| crystal | case | method | remark | mean optical permittivity |
|---|---|---|---|---|
| P42/nmc tetragonal HfO$_2$ containing 6.25% calcium and 12.5% tantalum on the metal sites | fully relaxed Hf$_{26}$Ta$_4$Ca$_2$O$_{64}$ supercell, one special quasi-random structure | LDA | not checked against measurements; the tetragonal cell is distorted, and is tetragonal only on average | 5.25 |